Calculated properties

DFT (r2SCAN) run on NbNiCu in Imm2 finished: reflectivity (450 nm) = 58 %, reflectivity (550 nm) = 53 %, reflectivity (633 nm) = 54 %, reflectivity (650 nm) = 55 %
DFT (r2SCAN) run on Ti2NbCu in P4/mmm finished: absolute value of eQV_zz/h at the niobium nucleus = 46.8 MHz, highest-frequency Nb NQR line = 7.79 MHz, principal EFG component V_zz at the Cu site = -2.48 ×10²¹ V/m², Cu quadrupolar asymmetry parameter η_Q = 0.00, absolute value of eQV_zz/h at the copper nucleus = 13.2 MHz, highest-frequency Cu NQR line = 6.61 MHz
DFT (r2SCAN) run on Ba2PdAu in P4/mmm finished: d_NN(Ba–Au) = 3.40 Å, d_NN(Ba–Pd) = 3.40 Å
DFT (r2SCAN) run on Y2MnGaC in P4/mmm finished: plasma frequency = 3.39 eV, rms band velocity at the Fermi level = 4.58 ×10⁵ m/s, ρ·λ = 21.0 ×10⁻¹⁶ Ω m², minimum plasma frequency = 2.89 eV, ħω_p (max) = 3.61 eV, best-axis ρλ = 19.2 ×10⁻¹⁶ Ω m²
r²SCAN+rVV10 run on Cs2LiMnS4 in Fddd finished: conduction-band effective mass = 4.80 m_0
DFT (r2SCAN) run on ScPtGe in Pnma finished: volume per atom = 17 A^3/atom
r²SCAN shifted to the HSE06 gap run on Ba3Mg2Cu2P4 in P-3m1 finished: ordinary refractive index at 589 nm = 4.04, refractive index along the c axis at 589 nm = 3.43
DFT (r2SCAN) run on SrSc4Cu5 in P4/mmm finished: mean net atomic charge of Sr from Bader analysis = 1.16 e, mean net atomic charge of Sc from Bader analysis = 1.49 e, mean net atomic charge of Cu from Bader analysis = -1.42 e
DFT (r2SCAN) run on Eu2(CN2)F2 in P-3m1 finished: electron effective mass in the ab plane = 0.81 m_0, electron effective mass along c = 1.4 m_0
DFT (r2SCAN) run on Zr2MnIr4Si3 in P-4m2 finished: d_NN(Ir–Si) = 2.28 Å, d_NN(Mn–Ir) = 2.41 Å, d_NN(Zr–Ir) = 3.05 Å
DFT (r2SCAN) run on Cs2Ca2Be3F12 in P213 finished: principal EFG component V_zz at the Be site = -0.038 ×10²¹ V/m², Be quadrupolar asymmetry parameter η_Q = 0.79, absolute value of eQV_zz/h at the beryllium nucleus = 0.048 MHz, highest-frequency Be NQR line = 0.027 MHz
r²SCAN+rVV10 run on CaMg2SnCl8 in P2/m finished: effective mass of electrons at an angle of 11° to the crystallographic c axis = 1.2 m_0, m_e* at 11° from the (100) plane normal = 1.8 m_0, b-axis electron effective mass = 30 m_0
DFT (r2SCAN) run on Ti2Ni2CuAl5 in P4/mbm finished: occupation n_3p per Al atom = 2.5, occupied Al 3p band centre relative to E_F = -3.79 eV
DFT (r2SCAN) run on CaPd3As in Imma finished: plasma frequency = 3.61 eV, rms band velocity at the Fermi level = 5.48 ×10⁵ m/s, ρ·λ = 22.3 ×10⁻¹⁶ Ω m², minimum plasma frequency = 3.48 eV, ħω_p (max) = 3.74 eV, best-axis ρλ = 18.8 ×10⁻¹⁶ Ω m²
DFT (r2SCAN) run on Ta4Mo3Mn in P4/mmm finished: worst-axis resistivity scaling figure of merit ρ_0 × λ = 13.5 ×10⁻¹⁶ Ω m²
r²SCAN+rVV10 run on Bi2MnSe4 in C2/m finished: centroid of the occupied Se 4p PDOS (E_VBM = 0) = -2.49 eV